We ran r2SCAN+rVV10 on one triplet O2 molecule in Si44N62H26 model of a-SiN:H with 20% hydrogen content (at one cell's lowest site, centred 2.03 Å from the nearest atom of the undisturbed glass, closest contact O to H 1.89 Å) (remark: not checked against measurements; the glass is a bond-switching model; the search can miss sites where the gas takes an electron or reacts) and found that its E_sol (vs. free gas, < 0 if bound) is 0.10 eV and its zero-point energy correction to the solution energy is 0.04 eV.

When substitutional Pt on the Mo site in MoSi2 (molybdenum silicide) (space group I4/mmm) (rich limits set by the pure elements or spontaneous vacancies, ignoring other compounds) is calculated with RPBE on r2SCAN geometries (remark: not checked against measurements; may not be converged with the cell's size), the dissolution energy of Pt from bulk Pt (Mo-rich) is 1.94 eV and the dissolution energy of Pt from bulk Pt (Si-rich) is 0.56 eV.

When Cu interstitial in a-Na2Si2O5 (charge 0, mean over cells' lowest sites) is calculated with r²SCAN (remark: not checked against measurements; a learned potential made the glass; charge or spin leaves the guest in some cells), the heat of solution relative to bulk Cu is 2.62 eV and the E_sol vs. isolated Cu atom is -1.28 eV.

When an extra Cu atom in amorphous La2O3 (charge -1, Fermi level at mid-gap, mean over cells' lowest sites) is calculated with r²SCAN (remark: not checked against measurements; a learned potential made the glass; the glass settled further in some cells), the heat of solution relative to bulk Cu is 2.11 eV and the E_sol vs. isolated Cu atom is -1.78 eV.

When one Ne atom in ZrO2 (amorphous) (at one cell's lowest site, centred 2.38 Å from the nearest atom of the undisturbed glass, closest contact Ne to Zr 2.52 Å) is calculated with rev-vdW-DF2 on r2SCAN+rVV10 geometries (remark: not checked against measurements; a learned potential made the glass), the E_sol (vs. free gas, < 0 if bound) is 0.52 eV.

When one He atom in amorphous Ga2O3 (at one cell's lowest site, centred 2.43 Å from the nearest atom of the undisturbed glass, closest contact He to O 2.50 Å) is calculated with r2SCAN+rVV10 (remark: not checked against measurements; a learned potential made the glass), the E_sol (vs. free gas, < 0 if bound) is 0.10 eV and the zero-point energy correction to the solution energy is 0.05 eV.

When an extra Zn atom in amorphous Si3N4 (charge +2, Fermi level at mid-gap, mean over cells' lowest sites) is calculated with r²SCAN (remark: not checked against measurements; a learned potential made the glass; the guest binds to a flaw of the glass in some cells), the heat of solution relative to bulk Zn is 1.52 eV and the E_sol vs. isolated Zn atom is 0.04 eV.

We ran r²SCAN on Mg at an interstitial site in TaSi2 (tantalum silicide) (space group P6222) (remark: not checked against measurements; it pushes an atom of Si off its site) and found that its heat of solution of Mg from bulk magnesium is 5.23 eV.

When an extra Ag atom in amorphous Ti42C17N41 (relaxed from the largest voids, mean over sites) is calculated with PBEsol on r2SCAN geometries (remark: not checked against measurements; a learned potential made the glass; the glass settled further at some sites), the heat of solution relative to bulk Ag is 1.25 eV.

When Na interstitial in a-Nb2O5 (charge +1, Fermi level at mid-gap, mean over cells' lowest sites) is calculated with PBEsol on r2SCAN geometries (remark: not checked against measurements; a learned potential made the glass), the heat of solution relative to bulk Na is -3.20 eV and the E_sol vs. isolated Na atom is -4.35 eV.

We ran r²SCAN on Al on B's site in TaB2 (space group P6/mmm) (remark: not checked against measurements; the ideal crystal is unstable in this method) and found that its solution energy of Al relative to bulk Al and bulk B is 4.03 eV.

When substitutional Ru on the N site in Nb4N3 (niobium nitride) (space group I4/mmm) (the lowest of the inequivalent sites, rich limits set by the pure elements or spontaneous vacancies, ignoring other compounds) is calculated with optB86b-vdW on r2SCAN geometries (remark: not checked against measurements), the dissolution energy of Ru from bulk Ru (Nb-rich) is 4.66 eV and the dissolution energy of Ru from bulk Ru (N-rich) is 7.34 eV.

When substitutional Al on the Ir site in IrO2 (iridium oxide) (space group P42/mnm) is calculated with RPBE on r2SCAN geometries (remark: not checked against measurements), the solution energy of Al relative to bulk Al and bulk Ir is -5.40 eV.

When substitutional Al on the N site in Mo2N (molybdenum nitride) (space group I41/amd) is calculated with RPBE on r2SCAN geometries (remark: not checked against measurements; the host's order may not be its lowest; the perfect host can distort, which makes this less sure; the ideal crystal is unstable in this method), the E_sol(Al) vs. bulk Al and N2 is 4.78 eV.

When H bound to a monovacancy in Zr (space group P63/mmc) (H next to 3 Zr, including the vacancy's formation, H taken from H2 gas) is calculated with r²SCAN (remark: not checked against measurements), the E_sol (no ZPE) is 1.46 eV and the solution energy E_sol including zero-point energy is 1.52 eV.

We ran HSE06 on r2SCAN geometries on a-SiO2 (low density) containing one interstitial Mg atom (charge +2, Fermi level at mid-gap, mean over cells' lowest sites) (remark: not checked against measurements; the glass is a bond-switching model) and found that its E_sol vs. isolated Mg atom is -1.76 eV.

When F trapped at a vacancy of N in TaN (space group P-62m) (F next to 5 Ta, including the vacancy's formation, F taken from HF with release of H2, removed N referred to the pure element) is calculated with r²SCAN (remark: not checked against measurements), the E_sol (no ZPE) is 5.22 eV and the solution energy E_sol including zero-point energy is 5.15 eV.

When interstitial Cu in organosilicate glass (SiCOH) with a CH3/Si ratio of 2/3 (charge +1, Fermi level at mid-gap, mean over cells' lowest sites) is calculated with r2SCAN+rVV10 on r2SCAN geometries (remark: not checked against measurements; the glass is a bond-switching model), the heat of solution relative to bulk Cu is 2.14 eV and the E_sol vs. isolated Cu atom is -1.99 eV.

We ran optB86b-vdW on r2SCAN geometries on interstitial Ni in Ti5Si3 (space group P63/mcm) (remark: not checked against measurements; a lower electronic state may exist) and found that its heat of solution of Ni from bulk nickel is 0.29 eV.

When interstitial Mn in TiN (space group Fm-3m) is calculated with r²SCAN (remark: not checked against measurements), the heat of solution of Mn from bulk manganese is 7.26 eV.

We ran r²SCAN on substitutional In on the Ti site in TiAl3 intermetallic (space group I4/mmm) (rich limits set by the pure elements or spontaneous vacancies, ignoring other compounds) (remark: not checked against measurements) and found that its dissolution energy of In from bulk In (Ti-rich) is 3.21 eV and its dissolution energy of In from bulk In (Al-rich) is 1.46 eV.

When substitutional In on the Ni site in NiAl intermetallic (space group Pm-3m) (rich limits set by the pure elements or spontaneous vacancies, ignoring other compounds) is calculated with PBEsol on r2SCAN geometries (remark: not checked against measurements), the dissolution energy of In from bulk In (Ni-rich) is 3.13 eV and the dissolution energy of In from bulk In (Al-rich) is 2.01 eV.

We ran r2SCAN+rVV10 on r2SCAN geometries on borosilicate glass with 4 B per 15 Si and one extra Al atom (charge 0, mean over cells' lowest sites) (remark: not checked against measurements; the glass is a bond-switching model) and found that its heat of solution relative to bulk Al is 1.96 eV and its E_sol vs. isolated Al atom is -1.78 eV.

We ran r2SCAN+rVV10 on r2SCAN geometries on a single Zn interstitial in amorphous SiO2 containing one OH group for every six Si atoms (charge +2, Fermi level at mid-gap, mean over cells' lowest sites) (remark: not checked against measurements; the glass is a bond-switching model) and found that its heat of solution relative to bulk Zn is 1.85 eV and its E_sol vs. isolated Zn atom is 0.16 eV.